Simulation summary

compound & symmetry & case & theory & computed band-gap energy [eV] \\
\hline
K$_3$Na$_2$I$_5$ (0 1 0) surface & Immm & film thickness 10.3 Å & DFT (LDA) & 3.52 \\